{"formula": "unfunctionalized GaN(10-10)", "case": "ordered monolayer of the thiol C6H5F9S (R-SH → RS* + H*, R = 1H,1H,2H,2H-perfluorohexyl, H* on a surface anion), 1-molecule cell, 3.04 molecules/nm²", "xc": "optB88-vdW on rev-vdW-DF2 geometries", "remark": "not checked against measurements", "reaction energy per molecule (from the uncoated surface and the gas, negative if favourable) [eV]": -3.45}
{"formula": "Rh(111) (clean surface)", "case": "ordered monolayer of the amine C12H27N (R-NH2 → RNH2*, R = dodecyl), 1-molecule cell, 5.36 molecules/nm²", "xc": "r2SCAN+rVV10 on rev-vdW-DF2 geometries", "remark": "not checked against measurements", "reaction energy per molecule (from the uncoated surface and the gas, negative if favourable) [eV]": -1.97, "work function of the uncoated surface [eV]": 5.25}
{"formula": "unfunctionalized AlN(10-10)", "case": "ordered monolayer of the carboxylic acid C7H5F9O2 (R-COOH → RCOO* + H*, R = 1H,1H,2H,2H-perfluorohexyl, H* on a surface anion), 1-molecule cell, 3.24 molecules/nm²", "xc": "rev-vdW-DF2", "remark": "not checked against measurements", "reaction energy per molecule (from the uncoated surface and the gas, negative if favourable) [eV]": -5.04, "reaction energy per area (from the uncoated surface and the gas, negative if favourable) [eV/nm²]": -16.3}
{"formula": "bare rutile TiO2(110)", "case": "ordered monolayer of the thiol C12H23F3S (R-SH → RS* + H*, R = 12,12,12-trifluorododecyl, H* on a surface anion), 2.61 molecules per nm², 1 per cell", "xc": "optB88-vdW on rev-vdW-DF2 geometries", "remark": "not checked against measurements; sensitive to the slab's thickness", "reaction energy per molecule (from the uncoated surface and the gas, negative if favourable) [eV]": -2.34}